First-principles data

1. amorphous Si3N4 with 4.3 NH2 and 4.3 NH per nm², reaction C6H5S* + H2O → PhSH + OH* at a full inhibitor layer of benzenethiol (bound by PhSH + NH2* → C6H5S* + NH3; 3.4 per nm²), 1.16 nm² cell, gas at 10 Pa: transition-state theory on rev-vdW-DF2//r2SCAN+rVV10 (remark: r2SCAN+rVV10 missed its lab check on layers' densities and losses; its edge-sharing tetrahedra may be unusually reactive; one patch of a glass that a learned potential made; the slab has a lower form) activation energy of the reaction from the adsorbed state, from the local Arrhenius slope at 250 °C 1.03 eV, log k (base 10, k in s⁻¹) for the surface reaction from the adsorbed state at 250 °C 2.4, log10(k_−1/s⁻¹) for the reverse step at 250 °C -2.8, activation energy from the local Arrhenius slope for gaseous product desorption at 250 °C 0.48 eV, log10 k_des (k_des in s⁻¹) for the gaseous product at 250 °C 12.4, log10 of the reaction probability per surface collision at 250 °C -11.9